{"formula": "stannite copper manganese tin selenide", "sg": "I-42m, tetragonal", "xc": "PBE", "density of states N(E) averaged over approximately E_F ± 0.2 eV [states/eV per atom]": 0.189, "DOS spin polarization near E_F [%]": 9.62, "largest local magnetic moment (spin contribution) [μ_B]": 4.121}
{"formula": "Co2SSe", "sg": "P4mm, tetragonal", "xc": "LDA", "density of states N(E) averaged over approximately E_F ± 0.2 eV [states/eV per atom]": 1.115, "⟨v_F⟩ [10⁵ m/s]": 2.294, "largest local magnetic moment (spin contribution) [μ_B]": 0.005, "DOS spin polarization near E_F [%]": 20.83}
{"formula": "KBiRu2O6", "sg": "Imm2, orthorhombic", "case": "-4.5% [001] uniaxial strain, lateral dimensions fixed", "xc": "PBEsol", "net spin moment [μ_B/atom]": 0.3}
{"formula": "Tl2CdGeTe4", "sg": "I-42m, tetragonal", "case": "-2% uniaxial strain parallel to [001]", "xc": "PBEsol", "mean strain normal to the load axis [%]": 0.651}
{"formula": "Ca2SrPBi", "sg": "P4/mmm, tetragonal", "xc": "PBE", "remark": "doubtful", "density of states N(E) averaged over approximately E_F ± 0.2 eV [states/eV per atom]": 0.050}
{"formula": "L12 PtNi3", "xc": "PBE", "remark": "without LO-TO splitting", "highest optical phonon frequency at Γ [1/cm]": 246}
{"formula": "Zn4S3Se", "sg": "P3m1, trigonal", "xc": "PBE0@PBE", "calculated VBM–CBM gap [eV]": 3.2}
{"formula": "TaWS2Se2", "sg": "P3m1", "xc": "vdW-DF-cx", "density of states N(E) averaged over approximately E_F ± 0.2 eV [states/eV per atom]": 0.431}
{"formula": "NbVO5", "sg": "Cm, monoclinic", "xc": "PBEsol", "m_e* [m_e]": 1.21}
{"formula": "Nb2S5", "sg": "P2/m, monoclinic", "xc": "LDA", "remark": "doubtful: it includes the strain energy of another functional's geometry", "formation energy [eV/atom]": -0.7}
{"formula": "CsKF2", "sg": "P4/mmm, tetragonal", "xc": "HSEsol", "calculated minimum direct band gap [eV]": 7.026}
{"formula": "nickel monophosphide", "sg": "P6_3/mmc, hexagonal", "xc": "MACE-MPA-0 (machine-learned potential)", "remark": "without LO-TO splitting", "highest optical phonon frequency at Γ [1/cm]": 305}